Computed values

## In<sub>5</sub>Al<sub>2</sub>AsSb<sub>6</sub> (R3m)
PBEsol results
remark: without LO-TO splitting
highest-frequency Γ mode without LO–TO splitting: 343 cm^-1

## lanthanum sulfochloride (LaSCl) (Pnma)
GW (G0W0@r2SCAN) results
computed band gap: 3.23 eV

## Cs<sub>3</sub>Au<sub>2</sub>Br (cesium gold bromide) (P4/mmm)
PBEsol results
enthalpy of formation: -0.74 eV atom⁻¹

## In<sub>2</sub>Ge<sub>2</sub>S<sub>7</sub> (Fd-3m)
LAK results
remark: doubtful: it includes the strain energy of another functional's geometry
enthalpy of formation: -0.25 eV atom⁻¹

## BaPdZnAl intermetallic (R3m)
HSE06 results
lowest optical phonon frequency at Γ (imaginary shown as negative): 51.20 cm^-1

## Rb<sub>2</sub>CrBr<sub>4</sub> (rubidium chromium bromide) (I4/mmm)
HSE06 results
volume per atom: 35.4 Å³ per atom

## Li2BaSe2 (P-3m1)
PBEsol results
c<sub>13</sub>: 24.17 GPa
c<sub>33</sub>: 75.23 GPa
c<sub>44</sub>: 26.77 GPa
polycrystalline Poisson's ratio ν (Hill average): 0.235
longitudinal wave speed c<sub>L</sub> in a polycrystal: 4.018 km/s
transverse wave speed c<sub>T</sub> in a polycrystalline solid: 2.364 km/s

## LiCNS (R3m)
rev-vdW-DF2 results
orientationally averaged effective hole mass (harmonic average): 1.336 m₀
polycrystalline shear modulus in the Voigt-Reuss-Hill approximation: 4.80 GPa
polycrystalline Young's modulus (Hill): 13.17 GPa
c<sub>11</sub>: 18.22 GPa
c<sub>12</sub>: 12.12 GPa